Compound	Symmetry	Theory	Result
La6Co3Zn	P2_1/m, #11	r²SCAN	⟨q_Bader⟩(La) 0.86 e; ⟨q_Bader⟩(Co) -1.33 e; ⟨q_Bader⟩(Zn) -1.18 e
Ba2Ni2Ga3	C2/m, #12	r²SCAN	⟨q_Bader⟩(Ba) 1.05 e; ⟨q_Bader⟩(Ni) -0.58 e; ⟨q_Bader⟩(Ga) -0.31 e
AgCuAl2O4	P-6m2, #187	r²SCAN	⟨q_Bader⟩(Ag) 0.52 e; ⟨q_Bader⟩(Cu) 0.57 e; ⟨q_Bader⟩(Al) 2.59 e; ⟨q_Bader⟩(O) -1.57 e
Tl2IF	Pnma, #62	r²SCAN+rVV10	⟨q_Bader⟩(Tl) 0.70 e; ⟨q_Bader⟩(I) -0.59 e; ⟨q_Bader⟩(F) -0.80 e
BaZnSb2	I4/mmm	r²SCAN+rVV10	⟨q_Bader⟩(Ba) 1.27 e; ⟨q_Bader⟩(Zn) 0.31 e; ⟨q_Bader⟩(Sb) -0.79 e
LuNb6Cl18	R-3, #148	r²SCAN+rVV10	⟨q_Bader⟩(Lu) 2.15 e; ⟨q_Bader⟩(Nb) 1.46 e; ⟨q_Bader⟩(Cl) -0.60 e
Mg3AgZn2	Cmmm, #65	r²SCAN	⟨q_Bader⟩(Mg) 1.55 e; ⟨q_Bader⟩(Ag) -1.70 e; ⟨q_Bader⟩(Zn) -1.47 e
Ra4ZrRu3O12	R-3m, #166	r²SCAN	⟨q_Bader⟩(Ra) 1.65 e; ⟨q_Bader⟩(Zr) 2.60 e; ⟨q_Bader⟩(Ru) 1.73 e; ⟨q_Bader⟩(O) -1.20 e
ZrRh4Zn2Si	P4/mmm, #123	r²SCAN	⟨q_Bader⟩(Zr) 1.72 e; ⟨q_Bader⟩(Rh) -0.78 e; ⟨q_Bader⟩(Zn) 0.35 e; ⟨q_Bader⟩(Si) 0.69 e
Sc5AuGa2	I4/mcm, #140	r²SCAN	⟨q_Bader⟩(Sc) 1.41 e; ⟨q_Bader⟩(Au) -3.07 e; ⟨q_Bader⟩(Ga) -2.00 e
Ta6SnSb	Pm-3, #200	r²SCAN	⟨q_Bader⟩(Ta) 0.32 e; ⟨q_Bader⟩(Sn) -0.86 e; ⟨q_Bader⟩(Sb) -1.09 e
Na3NbF8	C2/c, #15	r²SCAN	⟨q_Bader⟩(Na) 0.91 e; ⟨q_Bader⟩(Nb) 3.16 e; ⟨q_Bader⟩(F) -0.74 e
Y2RhGe2	P4/mbm	r²SCAN	⟨q_Bader⟩(Y) 1.58 e; ⟨q_Bader⟩(Rh) -1.04 e; ⟨q_Bader⟩(Ge) -1.05 e
Np3O8	Cmmm	r²SCAN+U	⟨q_Bader⟩(Np) 2.84 e; ⟨q_Bader⟩(O) -1.07 e
TlPt(SO4)2	C2/m, #12	r²SCAN	⟨q_Bader⟩(Tl) 0.90 e; ⟨q_Bader⟩(Pt) 1.54 e; ⟨q_Bader⟩(S) 4.03 e; ⟨q_Bader⟩(O) -1.31 e
La4NiGa3	Pmm2, #25	r²SCAN	⟨q_Bader⟩(La) 1.16 e; ⟨q_Bader⟩(Ni) -1.18 e; ⟨q_Bader⟩(Ga) -1.16 e
Sr2CuReN4	P2_1/m, #11	r²SCAN	⟨q_Bader⟩(Sr) 1.53 e; ⟨q_Bader⟩(Cu) 0.58 e; ⟨q_Bader⟩(Re) 2.15 e; ⟨q_Bader⟩(N) -1.45 e
C11H13NO3S	P-1, #2	r²SCAN+rVV10	⟨q_Bader⟩(C) 0.13 e; ⟨q_Bader⟩(H) 0.06 e; ⟨q_Bader⟩(O) -1.31 e; ⟨q_Bader⟩(N) -1.40 e; ⟨q_Bader⟩(S) 3.12 e
Mn4ZnGa3	Pmmm	r²SCAN	⟨q_Bader⟩(Mn) 0.34 e; ⟨q_Bader⟩(Zn) -0.25 e; ⟨q_Bader⟩(Ga) -0.37 e
Na6Ca3U2O12	C2, #5	r²SCAN	⟨q_Bader⟩(Na) 0.87 e; ⟨q_Bader⟩(Ca) 1.55 e; ⟨q_Bader⟩(U) 2.89 e; ⟨q_Bader⟩(O) -1.30 e
NiAs-type MnSe	P63/mmc	r²SCAN	⟨q_Bader⟩(Mn) 1.16 e; ⟨q_Bader⟩(Se) -1.16 e
Zr2FeZn3	R-3m, #166	r²SCAN	⟨q_Bader⟩(Zr) 1.17 e; ⟨q_Bader⟩(Fe) -0.57 e; ⟨q_Bader⟩(Zn) -0.59 e
CsC2N7O6	P-1, #2	r²SCAN	⟨q_Bader⟩(Cs) 0.93 e; ⟨q_Bader⟩(C) 0.84 e; ⟨q_Bader⟩(N) -0.01 e; ⟨q_Bader⟩(O) -0.43 e
La2Rh3IrSn4	P-4m2, #115	r²SCAN	⟨q_Bader⟩(La) 1.62 e; ⟨q_Bader⟩(Rh) -1.04 e; ⟨q_Bader⟩(Ir) -1.16 e; ⟨q_Bader⟩(Sn) 0.26 e
C8H8DyNO9	P-1, #2	r²SCAN+rVV10	⟨q_Bader⟩(N) -1.36 e; ⟨q_Bader⟩(H) 0.42 e; ⟨q_Bader⟩(Dy) 2.32 e; ⟨q_Bader⟩(C) 0.89 e; ⟨q_Bader⟩(O) -1.27 e
K2SrCeO4	P2/m, #10	r²SCAN	⟨q_Bader⟩(K) 0.81 e; ⟨q_Bader⟩(Sr) 1.55 e; ⟨q_Bader⟩(Ce) 2.26 e; ⟨q_Bader⟩(O) -1.36 e
Cu2C2N3H2Br2	C2/c	r²SCAN	⟨q_Bader⟩(Cu) 0.80 e; ⟨q_Bader⟩(C) 1.09 e; ⟨q_Bader⟩(N) -0.99 e; ⟨q_Bader⟩(H) 0.14 e; ⟨q_Bader⟩(Br) -0.54 e
ordered NiIn0.5Ga0.5	P6_3/mmc, #194	r²SCAN	⟨q_Bader⟩(Ni) -0.39 e; ⟨q_Bader⟩(In) 0.52 e; ⟨q_Bader⟩(Ga) 0.26 e
Rh5Cu2SiB2	P4/mbm, #127	r²SCAN	⟨q_Bader⟩(Rh) -0.36 e; ⟨q_Bader⟩(Cu) 0.38 e; ⟨q_Bader⟩(Si) 0.82 e; ⟨q_Bader⟩(B) 0.10 e
HgThV2O8	I-4m2, #119	r²SCAN	⟨q_Bader⟩(Hg) 1.28 e; ⟨q_Bader⟩(Th) 2.89 e; ⟨q_Bader⟩(V) 2.27 e; ⟨q_Bader⟩(O) -1.09 e
MnAuGa	Immm, #71	r²SCAN	⟨q_Bader⟩(Mn) 0.84 e; ⟨q_Bader⟩(Au) -1.04 e; ⟨q_Bader⟩(Ga) 0.20 e
TiNiP2	P4/nmm, #129	r²SCAN	⟨q_Bader⟩(Ti) 1.51 e; ⟨q_Bader⟩(Ni) 0.03 e; ⟨q_Bader⟩(P) -0.77 e